Calculated properties

H grain boundary diffusion along the Σ9 (114)[1-10] symmetric tilt boundary in fcc Ir was studied in r2SCAN (remark: this method missed its lab check), where its activation enthalpy of diffusion in the [1-10] direction, including any defect formation enthalpy equals 0.12 eV, its activation enthalpy of diffusion in the [22-1] direction, including any defect formation enthalpy equals 1.03 eV, its minimum activation energy over directions, referenced to bulk diffusion equals -0.18 eV and its effective boundary activation energy with segregation, Qgb + E_seg, minus the bulk activation energy (lowest-Q direction) equals -0.98 eV.
Al diffusion along the Σ3 (112)[1-10] symmetric tilt grain boundary in fcc Cu was studied in RPBE (remark: the same calculation in r2SCAN missed its lab check), where its activation enthalpy of diffusion in the [1-10] direction, including any defect formation enthalpy equals 1.08 eV, its activation enthalpy of diffusion in the [11-1] direction, including any defect formation enthalpy equals 1.30 eV, its minimum activation energy over directions, referenced to bulk diffusion equals -0.55 eV and its effective boundary activation energy with segregation, Qgb + E_seg, minus the bulk activation energy (lowest-Q direction) equals -0.60 eV.
C diffusion along the Σ11 (332)[1-10] symmetric tilt grain boundary in bcc Mo was studied in PBEsol (remark: the same calculation in r2SCAN missed its lab check), where its activation enthalpy of diffusion in the [1-10] direction, including any defect formation enthalpy equals 2.25 eV, its activation enthalpy of diffusion in the [11-3] direction, including any defect formation enthalpy equals 1.27 eV, its minimum activation energy over directions, referenced to bulk diffusion equals -0.06 eV and its effective boundary activation energy with segregation, Qgb + E_seg, minus the bulk activation energy (lowest-Q direction) equals -2.22 eV.
Ta diffusion along the Σ7 (21-30)[0001] symmetric tilt grain boundary in hcp Ru was studied in r2SCAN (remark: this method missed its lab check), where its activation enthalpy of diffusion in the [4-510] direction, including any defect formation enthalpy equals 4.05 eV.